r2SCAN+rVV10 gives a surface Pd atom (bonded to H and 9 Pd; level with the adsorbate-free surface's top heavy atom; one of 3 alike) beside the adsorbed product of the step NH3 → NH2* + H* (NH3 dissociates at a bond to H) on pristine Pd(111) (areal coverage of 0.95 per square nanometer) (remark: the product may have lower forms) a bond length Pd-H of 1.79 Å, a shortest bond length Pd-Pd of 2.73 Å and a longest bond length Pd-Pd of 2.82 Å.